{"compound": "Mg5Zn4O9", "space_group": "C2/m", "method": "r²SCAN", "theoretical density [g/cm^3]": 5.13, "energy relative to competing phases [meV per atom]": 44, "cohesive energy [eV/atom]": 4.56}
{"compound": "NiSc6S6", "space_group": "R-3", "method": "r²SCAN", "theoretical density [g/cm^3]": 3.47, "energy relative to competing phases [meV per atom]": 96, "cohesive energy [eV/atom]": 5.46, "electronic DOS g(EF) [per eV per atom]": 0.32}